First-principles data

tetragonal Ba1 Ga1 N1 [No. 129], using the SrGaN cell parameters by DFT-PBEsol -> average nearest-neighbour interatomic distance 2.108 angstrom, mean distance d_avg of the 5 nearest atoms from the Ba site 2.690 angstrom
tetragonal Al4 Au5 Hf1 [No. 123], using the HfIr5Al4 cell parameters by DFT-r2SCAN -> average nearest-neighbour interatomic distance 2.612 angstrom, mean first-shell distance ⟨R⟩ for the Au site 2.769 angstrom
Cs5AuO2Se [P4/mmm], on the lattice of Cs5AuO2Te by DFT-HSE06 -> average nearest-neighbour interatomic distance 2.772 angstrom, mean distance d_avg of the 12 nearest atoms from the Se site 4.032 angstrom
monoclinic Ca1 Mo2 O5 [No. 11], (100) in-plane biaxial strain of +3%, no out-of-plane cell relaxation by DFT-r2SCAN -> average nearest-neighbour interatomic distance 1.951 angstrom, shortest Ca–neighbor distance in the first coordination shell 2.389 angstrom, longest Ca–neighbour distance in the first coordination sphere 2.499 angstrom
tetragonal ordered Si0.125Ge0.875 [No. 115], uniaxial strain ∥ [110]: -3%, transverse dimensions constant by DFT-HSE06 -> average nearest-neighbour interatomic distance 2.417 angstrom, shortest Ge–neighbor distance in the first coordination shell 2.396 angstrom, longest Ge–neighbour distance in the first coordination sphere 2.434 angstrom
trigonal ordered GaP0.5As0.375Sb0.125 [No. 156], using the In8P4As3Sb cell parameters by DFT-r2SCAN -> average nearest-neighbour interatomic distance 2.582 angstrom, mean distance d_avg of the 4 nearest atoms from the Ga site 2.628 angstrom
monoclinic Ga1 Mg1 Se2 Te2 Tl1 [No. 5], +1.5% [001]/[010] shear strain by DFT-HSE06 -> average nearest-neighbour interatomic distance 2.557 angstrom, shortest Ga–neighbor distance in the first coordination shell 2.435 angstrom, longest Ga–neighbour distance in the first coordination sphere 2.636 angstrom
trigonal Ag2 Ca1 Se2 [No. 164], using the SrAg2Se2 cell parameters by DFT-r2SCAN -> average nearest-neighbour interatomic distance 2.826 angstrom, mean distance d_avg of the 6 nearest atoms from the Ca site 3.054 angstrom
monoclinic ordered Hg0.5Zn0.5PbTe2 [No. 12], using the HgSn2ZnTe4 cell parameters by DFT-r2SCAN -> average nearest-neighbour interatomic distance 2.956 angstrom, mean distance d_avg of the 6 nearest atoms from the Pb site 3.176 angstrom
Al6AsPS4 [C2/m], on the lattice of Sc6AsPS4 by DFT-r2SCAN -> average nearest-neighbour interatomic distance 2.543 angstrom, mean distance d_avg of the 6 nearest atoms from the Al site 2.643 angstrom
rhombohedral Ag3 Au1 Se2 [No. 155], using the Ag3AuS2 cell parameters by DFT-r2SCAN -> average nearest-neighbour interatomic distance 2.441 angstrom, mean distance d_avg of the 4 nearest atoms from the Se site 2.460 angstrom
monoclinic Cd2 Zn1 [No. 12], using the Au2Zn cell parameters by DFT-PBEsol -> average nearest-neighbour interatomic distance 2.703 angstrom, mean distance d_avg of the 12 nearest atoms from the Cd site 2.855 angstrom